Simulation summary

At the HSE06 level, oxygen vacancy near the a-HfO2/a-In2O3 interface (1.7 Å into the amorphous HfO2 from interface 2, at a site bonded to 3 Hf + 1 In) (remark: one site in one model; shallow levels aren't counted; a nearby site is lower; a lower state of another sort isn't counted; a lower structure may be missing) shows a charge state stable throughout the band gap of amorphous In2O3 of 2 e.